Within r²SCAN, LiKSO4 [No. 82] is found to have a wavenumber of the lowest-lying optical phonon at the Brillouin zone centre (negative if imaginary) of -28.31 1/cm, a mean clamped-ion dielectric constant of 2.038, a zero-frequency electronic refractive index (directional average) of 1.428 and a Δn (n_e − n_o) of -0.005. As measured, LiKSO4 (II, P63) has a size of the birefringence of 0.0006 (at 546.1 nm). As measured, LiKSO4 (P63) has a refractive index of 1.471 (single crystal, least principal value, 298 K).
V5Pt [No. 65] was studied in PET-OMat-S (machine-learned potential), where its volume equals 13.7 Å³ per atom.
Within PET-OMAD-S (machine-learned potential), Mg2CdZnSe4 [No. 38] is found to have a volume of 25.7 Å³ per atom.
TiNiCuIn [No. 216] was studied in LDA, where its computed bandgap energy equals 0.00 eV.